Calculated properties

When VBr5 in Pmmn is calculated with r2SCAN+D4, the lattice energy (E$_{latt}$) is 68.3 kJ/mol.
We ran PBE on FeBe2 in P-62m and found that its ΔE$_f$ is -0.14 eV/atom.
When PaCaLiF$_8$ in #82 is calculated with HSE06, the calculated minimum vertical gap between the valence and conduction bands is 6.50 eV.
We ran r2SCAN on KSbAs$_2$O$_8$ in #148 and found that its calculated density is 3.96 g/cc and its E$_{coh}$ per atom is 4.17 eV/atom.
When chromium difluoride (CrF$_2$) in #131 is calculated with r2SCAN+U, the ΔE$_f$ is -2.56 eV/atom. Measurements on CrF2 (P21/c) find a formation enthalpy of -778.2 kJ/mol (298 K).
We ran r2SCAN on Mo$_3$Sb in #223 and found that its mean atomic volume is 16.5 Å3/atom.
When ZrIBr in #51 is calculated with r2SCAN+D4, the calculated E$_g$ is 0.70 eV.
When ThCs$_2$F$_6$ in #225 is calculated with r2SCAN, the mean atomic volume is 24.2 Å3/atom.
We ran HSE06 on CdBa$_2$Sb$_2$ in #36 and found that its magnetization M is 0.00 μ_B/atom.
When Fe7PtN in I-4m2 (double counting: fixed, kelvin: 600) is calculated with PBEsol+DMFT at 600 K with a fixed double counting, the smaller of the magnetic-ion shares of the valence and conduction band edge states in DMFT, taken as 0 when no gap exists or a wide band sets it is 0.0 %.
When HfLu$_2$CaO$_6$ in #146 is calculated with r2SCAN, the magnetization M is 0.00 μ_B/atom.
We ran r2SCAN on ZrHgZn in P63/mmc and found that its calculated density is 10.42 g/cc, its energy relative to competing phases is 19 meV atom⁻¹, its E$_{coh}$ per atom is 2.78 eV/atom and its N(E$_F$) is 0.69 per eV per atom.
When NbNS$_4$ in #2 (compare: mixture) is calculated with BEEF-vdW, the E$_f$ (BEEF-vdW) is -0.541 eV/atom, the BEEF-vdW ensemble spread in E$_{form}$ is 0.039 eV/atom, the uncertainty in the energy above the competing-phase mixture is 38 meV atom⁻¹ and the fraction of the ensemble in which it is lower in energy than the mixture of competing phases is 48 %.
When TaTiC$_2$ in #194 is calculated with r2SCAN, the calculated density is 9.73 g/cc, the energy relative to competing phases is 85 meV atom⁻¹, the E$_{coh}$ per atom is 7.78 eV/atom and the N(E$_F$) is 0.32 per eV per atom.
We ran r2SCAN+rVV10, harmonic on Ru$_2$BaO$_6$ in #162 (element: Ru) and found that its lowest zone-centre optical mode frequency calculated with r2SCAN (negative if imaginary) is 97 cm⁻¹, its highest optical phonon frequency at the Gamma point calculated with r2SCAN without LO/TO splitting is 656 cm⁻¹, its lowest r2SCAN vibrational frequency among modes that double the unit cell (negative for an imaginary mode) is 24 cm⁻¹, its max. imag. phonon freq. (r2SCAN, listed as negative, 0 if none) is 0 cm⁻¹, its r²SCAN maximum phonon frequency ω$_{max}$ is 671 cm⁻¹ and its first moment of the normalized r2SCAN phonon density of states is 353 cm⁻¹.
We ran r2SCAN+rVV10 on NdLiSe$_2$ in #156 and found that its mean atomic volume is 27.0 Å3/atom.
We ran r2SCAN+U on Ni$_2$KF$_6$ in #225 and found that its magnetization M is 0.33 μ_B/atom.
When BaRbSi$_4$ in #20 is calculated with r2SCAN, the ΔE$_f$ is -0.13 eV/atom.
When UPaBaO$_6$ in #129 is calculated with r2SCAN+U, the bulk modulus of elasticity is 149 GPa, the shear elastic modulus is 52 GPa and the Young's modulus is 139 GPa.
We ran HSE06 on BiLuNa$_2$S$_4$ in #166 and found that its calculated E$_g$ is 2.39 eV.
We ran r2SCAN+rVV10 on CrMnTlO$_4$ in #1 and found that its calculated density is 6.15 g/cc, its energy relative to competing phases is 22 meV atom⁻¹ and its E$_{coh}$ per atom is 4.92 eV/atom.
We ran r2SCAN on Rh$_5$Mn$_4$As in #83 and found that its largest atom-resolved magnetic moment is 3.91 Bohr magnetons, its J$_s$ is 1.53 T, its spin polarization ratio at the Fermi energy (absolute value) is 52 % and its energetic preference for ferromagnetism over the lowest-lying alternative ordering is 28.4 meV per magnetic atom.
We ran PBE on MnSbO$_3$ in #15 and found that its calculated density is 5.78 g/cc, its energy relative to competing phases is 92 meV atom⁻¹, its E$_{coh}$ per atom is 4.57 eV/atom and its N(E$_F$) is 0.11 per eV per atom.
When D022 Ga$_3$Nb is calculated with r2SCAN, the ΔE$_f$ is -0.35 eV/atom.
When SrIn2O4 in Pnma is calculated with r2SCAN, the magnetization M is 0.00 μ_B/atom.
We ran vdW-DF3-opt2 on OsSbS in #14 and found that its mean atomic volume is 18.8 Å3/atom.
We ran PBEsol on potassium hexabromostannate (K$_2$SnBr$_6$) in #7 and found that its magnetization M is 0.00 μ_B/atom.
We ran r2SCAN on AgLi$_6$Cl$_8$ in #225 and found that its ΔE$_f$ is -1.74 eV/atom.
We ran r2SCAN+rVV10 on magnesium selenite (MgSeO$_3$) in #62 and found that its ΔE$_f$ is -1.81 eV/atom. As measured, MgSeO3 (phase not stated) has a formation enthalpy of -900.34 kJ/mol (298.15 K, solution calorimetry).
When Rb2LiFeO4 in Cmc21 is calculated with r2SCAN+U, the largest atom-resolved magnetic moment is 2.34 Bohr magnetons, the J$_s$ is 0.27 T and the energetic preference for ferromagnetism over the lowest-lying alternative ordering is 1 meV per magnetic atom.
When CrFeSr$_2$O$_6$ in #1 is calculated with r2SCAN+U, the mean atomic volume is 11.6 Å3/atom.
When In$_6$Pt$_3$Rh$_2$ in #123 is calculated with PBE, the magnetization M is 0.00 μ_B/atom.